Computed values

Calculations on a Cl atom (bonded to 3 Ir of the surface) of reacted ClF3 (split into Cl (on Ir) and 3 × F (on Ir)) on clean Ir(111) (coverage 0.98 per nm²) with r2SCAN+rVV10 (remark: other products may be lower) yield a bond length Cl-Ir (to the surface) of 2.45 Å and a height above the adsorbate-free surface's top heavy atom of 1.8 Å.